DFT results

1. MoPtPd, (110) surface slab, about 11 Å thick, orientation given in the ordered crystal's axes, with nickel in place of the outermost palladium: HSE06 hybrid DFT electronic density of states near the Fermi level (within about 0.2 eV) 0.596 states/eV per atom
2. CoPtGe$_4$ (R-3m): HSE06 hybrid DFT electronic density of states near the Fermi level (within about 0.2 eV) 0.202 states/eV per atom
3. Hf2AgCu (P4mm): DFT (PBEsol) electronic density of states near the Fermi level (within about 0.2 eV) 0.527 states/eV per atom, Fermi velocity averaged over the Fermi surface 4.823 10⁵ m/s, arithmetic mean of the Voigt and Reuss shear moduli 59.09 GPa, VRH-averaged elastic modulus E 154.7 GPa, elastic modulus C$_{11}$ 186.9 GPa, elastic modulus C$_{12}$ 102.6 GPa
4. ZrTiSb$_2$(001) surface (P2$_1$), thickness t = 11.0 Å: r2SCAN+SOC electronic density of states near the Fermi level (within about 0.2 eV) 0.557 states/eV per atom
5. Zr$_2$NbAu(110) surface (P4/mmm), thickness t = 7.3 Å: DFT (PBEsol) electronic density of states near the Fermi level (within about 0.2 eV) 1.238 states/eV per atom
6. TiPdGe(11-20) surface (P-6m2), thickness t = 8.5 Å: r2SCAN+rVV10 electronic density of states near the Fermi level (within about 0.2 eV) 0.703 states/eV per atom
7. TaAu$_5$(110) surface (P4/mmm), thickness t = 8.2 Å: HLE17 electronic density of states near the Fermi level (within about 0.2 eV) 0.575 states/eV per atom
8. V5Mo7 (C2/m), (100) surface, 12.9 Å film: r2SCAN meta-GGA (remark: doubtful) electronic density of states near the Fermi level (within about 0.2 eV) 0.738 states/eV per atom
9. Ti6Ni2N (C2/m): HISS electronic density of states near the Fermi level (within about 0.2 eV) 0.477 states/eV per atom
10. Fe$_8$Si(101) surface (I4/mmm), thickness t = 6.2 Å: HSE06 hybrid DFT electronic density of states near the Fermi level (within about 0.2 eV) 0.338 states/eV per atom, spin polarisation near the Fermi level -11.54 %, largest atomic spin magnetic moment 3.154 Bohr magnetons
11. Y$_6$FeSn$_2$(10-10) surface (P-62m), thickness t = 7.0 Å: vdW-DF2 electronic density of states near the Fermi level (within about 0.2 eV) 1.069 states/eV per atom, spin polarisation near the Fermi level -0.92 %, largest atomic spin magnetic moment 1.295 Bohr magnetons
12. fluorite-type AuGa$_2$: r2SCAN meta-GGA electronic density of states near the Fermi level (within about 0.2 eV) 0.294 states/eV per atom, Fermi velocity averaged over the Fermi surface 11.59 10⁵ m/s
13. Cu$_5$Sb, (010) surface slab, ~8 Å thick, outermost Sb replaced by Pb: DFT (PBEsol) (remark: doubtful) electronic density of states near the Fermi level (within about 0.2 eV) 0.330 states/eV per atom
14. Ti4GaC2As (P-6m2), (11-20) surface, 4.6 Å film: DFT (PBEsol) electronic density of states near the Fermi level (within about 0.2 eV) 0.680 states/eV per atom
15. Pt$_3$Ga, (101) surface slab, ~9 Å thick, outermost Pt replaced by Co: r2SCAN meta-GGA electronic density of states near the Fermi level (within about 0.2 eV) 0.571 states/eV per atom, spin polarisation near the Fermi level -38.60 %, largest atomic spin magnetic moment 2.034 Bohr magnetons
16. Sc$_5$Co$_4$Pd(110) surface (P4/mmm), thickness t = 6.5 Å: r2SCAN meta-GGA electronic density of states near the Fermi level (within about 0.2 eV) 0.848 states/eV per atom
17. MgTi$_4$O$_8$(001) surface (F-43m), thickness t = 8.4 Å: DFT-LDA electronic density of states near the Fermi level (within about 0.2 eV) 0.461 states/eV per atom
18. SrNi$_2$Ge$_2$ (I4/mmm): HISS electronic density of states near the Fermi level (within about 0.2 eV) 0.425 states/eV per atom
19. Rh$_2$CoSe$_6$, (100) surface slab, about 9 Å thick, orientation given in the ordered crystal's axes, with tellurium in place of the outermost selenium: optB88-vdW (remark: doubtful: the average over energy may be far from the value at the Fermi level itself, and can even change the other way) electronic density of states near the Fermi level (within about 0.2 eV) 0.718 states/eV per atom
20. Cu2Al (P-3m1), (11-20) surface, 8.2 Å film: MS-B86bl (remark: doubtful) electronic density of states near the Fermi level (within about 0.2 eV) 0.386 states/eV per atom
21. BaZn2Al5 (Immm), (100) surface, 10.6 Å film: DFT (PBEsol) electronic density of states near the Fermi level (within about 0.2 eV) 0.339 states/eV per atom
22. Ti$_2$W$_2$CN (I-4m2): r2SCAN meta-GGA electronic density of states near the Fermi level (within about 0.2 eV) 0.689 states/eV per atom
23. Hf$_2$Co$_2$In(100) surface (P4/mbm), thickness t = 7.1 Å: HSEsol electronic density of states near the Fermi level (within about 0.2 eV) 0.519 states/eV per atom
24. tetragonal GeP (I4mm): r2SCAN meta-GGA electronic density of states near the Fermi level (within about 0.2 eV) 0.193 states/eV per atom, Fermi velocity averaged over the Fermi surface 15.49 10⁵ m/s